{"compound": "methylated amorphous SiO2 (a model of SiOCH), with 2.8 Si-CH3 and 1.4 OH per nm²", "system": "reaction O-H* + MoO2Cl2 → O-MoO2Cl* + HCl at a full inhibitor layer of acetic acid (bound by AcOH + OH* → C2H3O2* + H2O; 0.7 per nm²), 1.45 nm² cell", "method": "r²SCAN+rVV10", "remark": "one patch of a glass that a learned potential made; the slab may have a lower form", "Bader charge of the reacting O atom at the transition state [e]": -1.43, "Bader charge of the reacting H atom at the transition state [e]": 0.50, "Bader charge of the reacting Mo atom at the transition state [e]": 2.55, "Bader charge of the reacting Cl atom at the transition state [e]": -0.52}